First-principles data

Within N12, a S atom occupying a Te lattice site in rock salt GaTe (space group Fm-3m) (1 in 27) (remark: doubtful) is found to have a density of states within about 0.4 eV of the Fermi energy of 0.444 states/eV per atom.
Pd1 Pt7 (space group Fm-3m) was studied in r2SCAN, where its density of states within about 0.4 eV of the Fermi energy equals 1.502 states/eV per atom.
Within MACE-MPA-0 (machine-learned potential), Al2 C2 Ti3 W1 (space group P3m1) is found to have a lowest q = 0 optical phonon frequency ν_opt (minus sign if imaginary) of 84.76 cm-1.
Within HSE06+D3(BJ), the neutral W vacancy (site 3 of 3) in ordered W0.75Mo0.25Se1.75Te0.25 (space group Pm) (24-atom cell, from the pure elements) (remark: doubtful: it includes the strain energy of another functional's geometry) is found to have a ΔEf of 5.39 eV.
N1 O1 Sb1 Th2(100) surface (space group I-4m2) (10.0 Å film) was studied in LDA, where its electron work function equals 3.04 eV.
Within PBEsol+D3(BJ), Cd6 S1 Se2 Te3 (space group Cm) is found to have a calculated max. energy gap near EF of 0.351 eV and a calculated ε(lowest unoccupied) − ε(highest occupied) of 0.351 eV.
The neutral S vacancy (next to 4 Pb and 2 Sn) in Cd1 Pb1 S4 Sn2 (space group Pm) (32-atom cell, from the pure elements) was studied in LAK (remark: doubtful: it includes the strain energy of another functional's geometry), where its ΔEf equals 1.89 eV.
Within MS1, the neutral Pt vacancy (site 5 of 5) in Ag1 Al7 Pt5 Ru2 (space group Cm) (45-atom cell) is found to have a density of states within about 0.4 eV of the Fermi energy of 0.458 states/eV per atom.
Within HSE06, the (010) surface of MgIn3Sn2 (space group Cmmm) (7.1 Å film) is found to have a calculated band-gap energy of 0.00 eV.
Ag1 Co2 Cu6 Ni6 (space group Fmm2) was studied in r2SCAN, where its theoretical density equals 9.322 g/cm^3, its average nearest-neighbor distance equals 2.444 Å, its unit cell dimension a equals 3.525 Å, its cell length b equals 10.75 Å, its lattice parameter c equals 18.04 Å and its Co–neighbour distance averaged over the 12 closest atoms equals 2.553 Å.
Within PBEsol, ordered AlAs0.5Sb0.5(010) surface (space group Pmc2_1) (7.2 Å film) is found to have an ionisation energy of 4.78 eV.
Zn substituting for Mo in MoP (space group P-6m2) (1 in 27) was studied in PBEsol, where its substitution energy equals 3.05 eV.
F6 Ta1 Tl1 (space group R-3m) was studied in MS1 (remark: doubtful: it includes the strain energy of another functional's geometry), where its heat of formation equals -2.87 eV per atom.
N substituting for O in ReOCl4 (space group I4) (1 in 5) was studied in GW (G0W0@r²SCAN) (remark: doubtful), where its calculated max. energy gap near EF equals 1.408 eV and its calculated ε(lowest unoccupied) − ε(highest occupied) equals 1.408 eV.
Co1 Fe5 (space group P-1) was studied in HSE06, where its average volume per atom equals 12.2 Å³/atom.
Pb2 S1 Se2 Sn1(11-20) surface (space group P-3m1) (8.5 Å film) was studied in HISS, where its electron affinity (EA) equals 3.31 eV.
Within WC, Mo substituting for V in V2WB6 (space group P6/mmm) (1 in 6) is found to have a density of states within about 0.4 eV of the Fermi energy of 0.478 states/eV per atom.
Within OFR2, a neutral N interstitial in hP16-WB3 (48-atom cell) is found to have a density of states within about 0.4 eV of the Fermi energy of 0.158 states/eV per atom.
A neutral C vacancy (site 3 of 4) in Zr7TaC4N4 (space group Pm) (32-atom cell) was studied in r2SCAN, where its mean radial shift ⟨Δr⟩ of the defect's first neighbours (negative if inward) equals 0.070 Å and its max. displacement of host atoms equals 0.137 Å.
Within WC, a Cl atom occupying a S lattice site in Cs2 Pd1 S2 (space group Immm) (1 in 14) is found to have a total magnetization of the cell of 1 Bohr magnetons and a maximum site-projected spin moment of 0.423 Bohr magnetons.
Within N12-SX, Po(10-10) surface (space group R-3m) (9.6 Å film) (remark: doubtful) is found to have an electron work function of 4.41 eV.
Within PBEsol, a thin (100)-oriented layer of Ga2 Nb2 Ti1 (about 14 Å thick (on the ordered crystal's own axes), with Ge for the outermost Ga) is found to have a density of states within about 0.2 eV of the Fermi energy of 0.856 states/eV per atom, a spin polarization P close to the Fermi level of -0.93 % and a maximum site-projected spin moment of 0.390 Bohr magnetons.
Within MACE-MPA-0 (machine-learned potential), Co2 Fe3 Pt4 (space group C2/m) is found to have a heat of formation of -0.15 eV per atom.
Within PBEsol+D3(BJ), a neutral In vacancy (site 2 of 4) in In2GaAlP4 (space group Pm) (32-atom cell, from the pure elements) (remark: doubtful: it includes the strain energy of another functional's geometry) is found to have a ΔEf of 4.25 eV.
Within r2SCAN, VSn3S8 (space group R-3m) (remark: doubtful: the run may have ended in a false, metastable or unconverged electronic or spin state) is found to have a density of states within about 0.4 eV of the Fermi energy of 0.406 states/eV per atom and a spin polarization P close to the Fermi level of 61.55 %.
A freestanding sheet of Cl3 Li1 Zn1 was studied in r2SCAN, where its electron affinity (EA) equals 2.78 eV.
A neutral Ge-on-Sn antisite (site 3 of 5) in Ge1 Si6 Sn5 (space group Cm) (36-atom cell) was studied in r2SCAN, where its mean radial shift ⟨Δr⟩ of the defect's first neighbours (negative if inward) equals -0.129 Å and its max. displacement of host atoms equals 0.167 Å.
Ni2 Pt2 Rh1 (space group C2/m) was studied in PBEsol, where its average volume per atom equals 13.0 Å³/atom.
Sc substituting for Al in AlN (space group P42/mnm) (1 in 32) was studied in HSE06, where its calculated max. energy gap near EF equals 5.119 eV and its calculated ε(lowest unoccupied) − ε(highest occupied) equals 5.119 eV. In experiments on undoped AlN (adamantine, P63mc), the band gap is 6.2 eV (300 K).
Within PET-OMat-S (machine-learned potential), C substituting for P (site 1 of 3) in In8P3As2Sb3 (space group Cm) (1 in 9) is found to have a substitution energy of 3.26 eV.
Ga1 Pt4 Sc5(110) surface (space group P4/mmm) (9.3 Å film) was studied in PBEsol, where its γ_surf equals 1.32 J m-2.
Fe2 Mo1 V1 (space group P4/mmm) was studied in PBEsol, where its heat of formation equals -0.07 eV per atom.